First-principles data

CsCu2I3 [Cmcm] by r2SCAN+rVV10 -> slope of Eg versus pressure 57.7 meV/GPa, theoretical band-gap deformation potential dE_g/d ln V -1.00 eV, theoretical change in the smallest direct energy gap per unit volumetric strain -1.00 eV, B 17.3 GPa